Calculated properties

- V2Pt3Se5Te5 [Cm, no. 8], nanosheet, layer number N = 1: rVV10 near-Fermi-level density of states (DOS, window half-width ≈ 0.2 eV) 0.443 states/eV per atom, spin polarization near E_F 44.60 %, maximum site-projected spin moment 1.107 Bohr magnetons
- Ba2Au2Sn [Immm, no. 71]: GGA-PBEsol near-Fermi-level density of states (DOS, window half-width ≈ 0.2 eV) 0.337 states/eV per atom
- MnFe4(001) slab [I4/mmm, no. 139], t_film = 7.0 Å: GGA-PBEsol near-Fermi-level density of states (DOS, window half-width ≈ 0.2 eV) 1.293 states/eV per atom, spin polarization near E_F -1.00 %, maximum site-projected spin moment 2.894 Bohr magnetons
- LiRuO3 [Pnma], (001) surface, 10.0 Å film: r²SCAN near-Fermi-level density of states (DOS, window half-width ≈ 0.2 eV) 0.468 states/eV per atom
- Ti2MoCu [Fm-3m], (110) surface, 6.5 Å film: HSEsol near-Fermi-level density of states (DOS, window half-width ≈ 0.2 eV) 0.734 states/eV per atom
- Ag2CuAl2 [R-3m], (10-11) surface, 4.9 Å film: HISS near-Fermi-level density of states (DOS, window half-width ≈ 0.2 eV) 0.252 states/eV per atom
- AuAgCuIn [P3m1], (11-20) surface, 4.5 Å film: SOGGA (remark: doubtful) near-Fermi-level density of states (DOS, window half-width ≈ 0.2 eV) 0.412 states/eV per atom
- Ti2Sn(001) slab [I4/mmm, no. 139], t_film = 9.0 Å: DFT-LDA near-Fermi-level density of states (DOS, window half-width ≈ 0.2 eV) 2.345 states/eV per atom